## MgYPdAg(110) slab (space group F-43m), t_film = 21.6 Å
HSE03 results
calculated band gap: 0.00 eV

## Ti3InN(100) slab (space group C2/m), t_film = 8.9 Å
DFT-PBEsol results
work function: 3.96 eV